First-principles data

Q: What does DFT (LDA) give for the (11-20) hexagonal SnIn surface (P-6m2, hexagonal) (19.4 Å slab) (remark: doubtful)?
A: The near-Fermi-level density of states (DOS, window half-width ≈ 0.2 eV) is 0.586 states/eV per atom.